Calculated properties

A Zn atom (with a share of the trapped electrons; neighbours O at 1.92, 2.03 and 2.11 Å; nearest metal In at 2.56 Å; 1.76 Å from the defect) at an O vacancy with one H 3.7 Å away (charge -1; as H on metal; the missing O was bonded to 2 In and 2 Zn; the metals nearest to the vacant site are Zn at 1.8 Å, In at 2.0 Å, Zn at 2.3 Å, In at 2.7 Å and In at 3.4 Å) in amorphous In-Ga-Zn oxide (In:Ga:Zn = 5:1:6) was studied in r2SCAN ΔSCF (remark: not checked against measurements; a learned potential made the glass; it may ionize in a larger cell; metals trap two of the electrons, and in HSE06 such forms are almost never as stable as charge +1; without the cell's charged background, about 0.2 eV higher per unit of positive charge), where its Zn 2p binding energy relative to the average for zinc in the defect-free film equals -0.18 eV.

Within HSE06 ΔSCF on r2SCAN geometries, a Zn atom (neighbours O at 1.87, 1.94, 2.05 and 2.14 Å; nearest metal Zn at 2.78 Å; 2.74 Å from the defect) at an O vacancy (charge +2; the missing O was bonded to 2 In and 2 Zn; nearest metals In at 2.3 Å, In at 2.5 Å, Zn at 2.5 Å, Zn at 2.7 Å and Zn at 2.8 Å) in non-crystalline In–Ga–Zn oxide with [In]:[Ga]:[Zn] = 5:1:3 (remark: not checked against measurements; a learned potential made the glass; includes a lasting rearrangement of the glass; without the cell's charged background, about 0.2 eV higher per unit of positive charge) is found to have a Zn 2p binding energy relative to the average for zinc in the defect-free film of 0.51 eV.

A Zn atom (neighbours O at 1.91, 1.92, 2.11 and 2.11 Å; nearest metal Ga at 2.77 Å) in amorphous GaZnO_x (Ga/Zn = 1/1) (defect-free, quenched sample 4) was studied in r2SCAN ΔSCF (remark: not checked against measurements; a learned potential made the glass), where its Zn 2p binding energy relative to the average for zinc in the defect-free film equals 1.06 eV.

Ge on Ga's site next to Zn on Ga's site in beta-Ga2O3 [C2/m] (charge 0, on the Ga site with 4 O at 1.84 to 1.87 Å, atom: Zn with 4 O at 1.90 to 1.97 Å, part of the defect) was studied in r2SCAN ΔSCF (remark: such values missed their lab check, which had only other elements), where its Zn 2p core-level shift with respect to Zn_Ga in the -1 charge state equals 0.53 eV, its initial-state contribution to the Zn 2p core-level shift relative to substitutional Zn on the Ga site in charge state -1 equals 0.86 eV and its core-hole screening contribution to the Zn 2p binding-energy shift with respect to substitutional Zn_Ga with charge -1 equals -0.33 eV.

Within LAK ΔSCF on r2SCAN geometries, a Zn atom (neighbours O at 2.11, 2.11, 2.16 and 2.37 Å; H at 1.59 Å; nearest metal Zn at 2.75 Å; 1.59 Å from the defect) at interstitial H (charge -1; as H on metal; nearest metals Zn at 1.6 Å, Zn at 2.2 Å, Zn at 2.7 Å, In at 2.8 Å and Zn at 3.0 Å) in amorphous InZnO_x (In/Zn = 2/1) (remark: not checked against measurements; a learned potential made the glass; usually not the lowest form at this charge; includes a lasting rearrangement of the glass; without the cell's charged background, about 0.2 eV higher per unit of positive charge) is found to have a Zn 2p binding energy relative to the average for zinc in the defect-free film of 0.50 eV.

A Zn atom (neighbours O at 1.98, 2.01 and 2.02 Å; H at 1.63 Å; nearest metal Zn at 2.68 Å; 1.63 Å from the defect) at an O vacancy holding one H (charge +1; as H on metal; the missing O was bonded to 3 Zn; nearest metals Zn at 1.7 Å, Zn at 1.8 Å, Zn at 2.7 Å, Zn at 2.9 Å and Zn at 3.2 Å) in amorphous InZnO_x (In/Zn = 1/2) was studied in HSE06 ΔSCF on r2SCAN geometries (remark: not checked against measurements; a learned potential made the glass; without the cell's charged background, about 0.2 eV higher per unit of positive charge), where its Zn 2p binding energy relative to the average for zinc in the defect-free film equals 0.73 eV.

A Zn atom (neighbours O at 1.93, 1.99, 2.01 and 2.05 Å; nearest metal In at 3.07 Å) in amorphous InZnO_x (In/Zn = 5/1) (defect-free, quenched sample 7) was studied in r2SCAN ΔSCF (remark: not checked against measurements; a learned potential made the glass), where its Zn 2p binding energy relative to the average for zinc in the defect-free film equals 0.21 eV.

Within PBEsol ΔSCF on HSE06 geometries, a Zn atom (bonded to 5 O at 2.00 to 2.27 Å; bonded to the added O; 5.8 Å into the amorphous InGa3Zn2O8 from the interface) at interstitial O (charge 0; 6.4 Å into the amorphous InGa3Zn2O8 from the interface) in a stack of all-amorphous Al2O3-on-InGa3Zn2O8 stack (remark: atoms' shifts narrowly missed their lab check; one small model of the interface; includes a wider rearrangement of the stack; atoms move off their sites) is found to have a Zn 2p chemical shift from the average binding energy in the bulk-like region of the amorphous InGa3Zn2O8 in the absence of the defect of 0.19 eV, an initial-state Zn 2p CLS vs. the mean line of the defect-free a-InGa3Zn2O8 interior of 0.12 eV and a total minus initial-state Zn 2p BE shift, both measured from the mean line inside the amorphous InGa3Zn2O8 with the defect absent of 0.07 eV.